Simulation summary

optB88-vdW//r2SCAN+rVV10 run on clean W(110), reaction Hf(NMe2)4 → C8H23HfN4* + H* (by C-H scission; Hf(NMe2)4 = tetrakis(dimethylamido)hafnium) at a full inhibitor layer of methanethiol (bound by MeSH → CH3S* + ½ H2; 8.1 per nm²), less one molecule per cell,, 1.48 nm² cell (remark: not checked against measurements; an unconfirmed saddle; the reference layer relaxed to a lower form) finished: apparent activation energy relative to the separated reactants = 1.92 eV, reaction barrier from the adsorbed state = 2.90 eV, shift of the transition-state energy by the inhibitor, inhibited less uninhibited surface, each at its best site = 4.85 eV
HSE06-D3(BJ)//r2SCAN+rVV10 run on amorphous SiO2 with 4.1×10¹⁴ OH/cm², reaction [C2H3O2]* + Hf(NEtMe)4 → NEtMe* + [C2H3O2]Hf(NEtMe)3 (Hf(NEtMe)4 = tetrakis(ethylmethylamido)hafnium) at a full inhibitor layer of acetic acid (bound by AcOH + OH* → C2H3O2* + H2O; 3.4 per nm²), 1.45 nm² cell (remark: not checked against measurements; an unconfirmed saddle; one patch of a glass that a learned potential made; the slab has a lower form) finished: apparent activation energy relative to the separated reactants = -0.14 eV, reaction barrier from the adsorbed state = 0.83 eV
HSE06-D3(BJ)//r2SCAN+rVV10 run on a-Si3N4 with 4.3 NH2/nm² and 4.3 NH/nm², reaction [C6H5S]* + MoCl5 → Cl* + [C6H5S]MoCl4 at a full inhibitor layer of benzenethiol (bound by PhSH + NH2* → C6H5S* + NH3; 3.4 per nm²), 1.16 nm² cell (remark: not checked against measurements; from a constrained structure, not a true saddle; its edge-sharing tetrahedra may be unusually reactive; one patch of a glass that a learned potential made; the slab has a lower form) finished: apparent activation energy relative to the separated reactants = 0.72 eV, reaction barrier from the adsorbed state = 1.36 eV
rev-vdW-DF2//r2SCAN+rVV10 run on clean Ru(0001), reaction Hf(NMe2)4 → C8H23HfN4* + H* (by C-H scission; Hf(NMe2)4 = tetrakis(dimethylamido)hafnium) at a full inhibitor layer of methanethiol (bound by MeSH → CH3S* + ½ H2; 6.3 per nm²), 1.57 nm² cell (remark: not checked against measurements) finished: apparent activation energy relative to the separated reactants = 1.51 eV, reaction barrier from the adsorbed state = 2.09 eV, shift of the transition-state energy by the inhibitor, inhibited less uninhibited surface, each at its best site = 4.34 eV, ΔE_rxn (separated reactants → adsorbed products) = 0.82 eV
rev-vdW-DF2//r2SCAN+rVV10 run on bare (100) face of TiN, reaction Ru(dmbd)(CO)3 → Ru(CO)3* + dmbd* (Ru(dmbd)(CO)3 = tricarbonyl(2,3-dimethylbutadiene)ruthenium) at a full inhibitor layer of ethanol (bound by EtOH → C2H5O* + ½ H2; 6.7 per nm²), 1.78 nm² cell (remark: not checked against measurements; from a constrained structure, not a true saddle) finished: apparent activation energy relative to the separated reactants = 4.39 eV, reaction barrier from the adsorbed state = 4.77 eV, shift of the transition-state energy by the inhibitor, inhibited less uninhibited surface, each at its best site = 4.88 eV
rev-vdW-DF2//r2SCAN+rVV10 run on amorphous HfO2 with 6.7 OH per nm², reaction O-H* + HfCp(NMe2)3 → O-Hf(C5H5)(NMe2)2* + HNMe2 (HfCp(NMe2)3 = (cyclopentadienyl)tris(dimethylamido)hafnium) at a full inhibitor layer of acetylacetone (enol) (bound by Hacac + OH* → C5H7O2* + H2O; 3.3 per nm²), 1.19 nm² cell (remark: not checked against measurements; a higher saddle may lie on the way; a surface atom is drawn up, over an unknown barrier; an unconfirmed saddle; one patch of a glass that a learned potential made) finished: apparent activation energy relative to the separated reactants = 1.60 eV, reaction barrier from the adsorbed state = 2.21 eV, shift of the transition-state energy by the inhibitor, inhibited less uninhibited surface, each at its best site = 3.00 eV